When Mn3Si4 (I4/mmm) (in the ferromagnetic phase) is calculated with PBEsol, the magnetic moment is 0.0 Bohr magnetons per atom.

When VTiHf2O8 (Pmm2) (external pressure of 1.5 GPa) is calculated with r2SCAN, the magnetic moment is 0.1 Bohr magnetons per atom.

When RuLiSi2O6 (R3) is calculated with PBEsol, the magnetic moment is 0.1 Bohr magnetons per atom.

When FeMn4Ta5 (P4/mmm) is calculated with PBEsol, the magnetic moment is 0.1 Bohr magnetons per atom.

When Sn2Ru5Si (I4/mmm) is calculated with PBEsol (remark: doubtful), the magnetic moment is 0.2 Bohr magnetons per atom.

When Bi3NiRh4Sr2 (P-4m2) is calculated with mBEEF, the magnetic moment is 0.1 Bohr magnetons per atom.

When Bi2Mo2O7 (Fd-3m) is calculated with mBEEF, the magnetic moment is 0.4 Bohr magnetons per atom.

When Co2Rh2Ru3 (C2/m) is calculated with r2SCAN, the magnetic moment is 0.6 Bohr magnetons per atom.

When Mn8Cr (I4/mmm) is calculated with MS1 (remark: doubtful), the magnetic moment is 0.6 Bohr magnetons per atom.

We ran LDA on RhCo3Ir2 (Pmm2) and found that its magnetic moment is 0.8 Bohr magnetons per atom.

We ran PBEsol+U+SOC on NbBiFe2O6 (R3) and found that its magnetic moment is 0.8 Bohr magnetons per atom.

We ran rSCAN on Ti2FeCo (P4/mmm) (remark: doubtful) and found that its magnetic moment is 0.3 Bohr magnetons per atom.

We ran TM on Sn2Cu3Co3 (Pmmm) and found that its magnetic moment is 0.4 Bohr magnetons per atom.

We ran HSE06 on MnAg2SeO6 (R3) (120-degree spiral spin configuration) and found that its magnetic moment is 0.0 Bohr magnetons per atom.

We ran BEEF-vdW on Ru2MnMg (R-3m) and found that its magnetic moment is 0.0 Bohr magnetons per atom.

When Al3Cr4Hf (P4/mmm) is calculated with WC, the magnetic moment is 1.2 Bohr magnetons per atom.

When CoCr0.25Ga0.75 (alloy) at ambient pressure is measured, the saturation moment per atom is 0.35 μB (0 K, quenched, bulk magnetic measurements). When Ga3Co4Cr (P4/mmm) (external pressure of 12 GPa) is calculated with TASK, the magnetic moment is 0.5 Bohr magnetons per atom.

We ran MN12-SX on FeCrNa6Si2C2O14 (Pm) (+1.5% shear deformation between [010] and [100]) (remark: not the ground state) and found that its magnetic moment is 0.3 Bohr magnetons per atom.

When Au3RhKC6N6 (P312) is calculated with r2SCAN, the magnetic moment is 0.1 Bohr magnetons per atom.

We ran vdW-DF-cx on Pt3RhCoLa (Imma) (remark: not the ground state) and found that its magnetic moment is 0.3 Bohr magnetons per atom.

When MoV2O6 (P-31m) (under biaxial strain of +1.2% in the (0001) plane) is calculated with TM, the magnetic moment is 0.4 Bohr magnetons per atom.

We ran GAM on CrPd6In (P4/mmm) (+1.5% uniaxial strain along [100]) and found that its magnetic moment is 0.0 Bohr magnetons per atom.

When Tl3ErV2O8 (P-3m1) is calculated with mBEEF, the magnetic moment is 0.2 Bohr magnetons per atom.

We ran vdW-DF2 on Hf2TiIrO8 (C2/m) and found that its magnetic moment is 0.1 Bohr magnetons per atom.

We ran PBEsol+SOC on Ti2FeIr2CuGa2 (P-4m2) (-1% biaxial strain in the (001) plane) and found that its magnetic moment is 0.1 Bohr magnetons per atom.

When Co2Ta (Fd-3m) (under biaxial strain of -0.75% in the (001) plane) is calculated with PBEsol, the magnetic moment is 0.2 Bohr magnetons per atom.

We ran r2SCAN on CoFe2YC (P4/mmm) (remark: doubtful: two programs disagree under PBEsol) and found that its magnetic moment is 1.2 Bohr magnetons per atom.

We ran PBEsol+SOC on CoNi2 (C2/m) and found that its magnetic moment is 1.0 Bohr magnetons per atom.

We ran PBEsol on NiVO4 (P2/c) (at 1.5 GPa) and found that its magnetic moment is 0.2 Bohr magnetons per atom.

We ran LAK on FePtCo4 (Pmm2) and found that its magnetic moment is 1.8 Bohr magnetons per atom.

When Co7Si (Fm-3m) is calculated with PBEsol, the magnetic moment is 1.2 Bohr magnetons per atom.

When Fe2Si (P-3m1) (+0.5% biaxial strain in the (0001) plane) is calculated with LDA, the magnetic moment is 0.6 Bohr magnetons per atom.